{"compound": "Zr2Nb2WRe", "space_group": "C2/m", "method": "DFT-PBEsol", "crystallographic density D_x [g cm⁻³]": 11.01, "average nearest-neighbour interatomic distance [angstrom]": 2.824, "a [angstrom]": 9.235, "lattice constant b [angstrom]": 5.481, "lattice parameter c [angstrom]": 5.327, "conventional unit-cell parameter β [degrees]": 124.3}